First-principles data

monoclinic hafnium dioxide (P21/c), Co_Hf defect, spin state with total moment 3 μB for defect charge +2 and 2 μB for defect charge +1, metastable form of the defect at charge +2; DD-r2SCAN (remark: the same atoms are lower as another defect; the spin is unsure; from an extrapolated curve; such values missed their lab check); relaxation energy (charge +2, from the geometry of charge +1): 1.18 eV; Huang Rhys factor (charge +2, from the geometry of charge +1): 38
beta-trisilicon tetranitride, Ti_Si defect, M_tot = 0 μ_B at q = 0, M_tot = 1 μ_B at q = -1; r2SCAN meta-GGA (remark: such values missed their lab check); relaxation energy (charge 0, from the geometry of charge -1): 0.73 eV; Huang Rhys factor (charge 0, from the geometry of charge -1): 10; effective phonon energy (charge 0, along the 0/-1 configuration coordinate): 61 meV; relaxation energy (charge -1, from the geometry of charge 0): 0.70 eV; Huang Rhys factor (charge -1, from the geometry of charge 0): 10; effective phonon energy (charge -1, along the 0/-1 configuration coordinate): 58 meV
quartz (silicon dioxide) (P3221), nearest-neighbor H_i–Mg_Si pair, spin state with total moment 0 μB for defect charge +1 and 1 μB for defect charge 0, metastable form of the defect at charge 0; HSE06 hybrid DFT (remark: it has rearranged away from the named sites; a lower electronic state was found; such values missed their lab check); relaxation energy (charge +1, from the geometry of charge 0): 2.85 eV; relaxation energy (charge 0, from the geometry of charge +1): 4.86 eV
monoclinic indium gallium zinc oxide (InGaZnO4) (P2/m), Co_Ga defect, cation-ordered cell, M = 4 μB at charge 0, M = 3 μB at charge -1; r2SCAN meta-GGA (remark: such values missed their lab check); relaxation energy (charge 0, from the geometry of charge -1): 0.83 eV; Huang Rhys factor (charge 0, from the geometry of charge -1): 21; effective phonon energy (charge 0, along the 0/-1 configuration coordinate): 32 meV; relaxation energy (charge -1, from the geometry of charge 0): 0.82 eV; Huang Rhys factor (charge -1, from the geometry of charge 0): 21; effective phonon energy (charge -1, along the 0/-1 configuration coordinate): 31 meV
elemental silicon (Si), nearest-neighbor Va_Si–Se_Si pair, M_tot = 2 μ_B at q = 0, M_tot = 1 μ_B at q = -1; HISS (remark: the spin is unsure; such values missed their lab check); relaxation energy (charge 0, from the geometry of charge -1): 0.21 eV; Huang Rhys factor (charge 0, from the geometry of charge -1): 11; effective phonon energy (charge 0, along the 0/-1 configuration coordinate): 20 meV; relaxation energy (charge -1, from the geometry of charge 0): 0.17 eV; Huang Rhys factor (charge -1, from the geometry of charge 0): 9.4; effective phonon energy (charge -1, along the 0/-1 configuration coordinate): 18 meV
4H-carborundum, nearest-neighbor Va_C–Ti_Si pair, C_h–Si_k site pair, total magnetization 0 μ_B (q = 0) and 1 μ_B (q = -1); DD-r2SCAN (remark: the spin is unsure; a lower electronic state was found; such values missed their lab check); relaxation energy (charge 0, from the geometry of charge -1): 0.47 eV; Huang Rhys factor (charge 0, from the geometry of charge -1): 9.5; effective phonon energy (charge 0, along the 0/-1 configuration coordinate): 44 meV; relaxation energy (charge -1, from the geometry of charge 0): 0.48 eV; Huang Rhys factor (charge -1, from the geometry of charge 0): 9.4; effective phonon energy (charge -1, along the 0/-1 configuration coordinate): 46 meV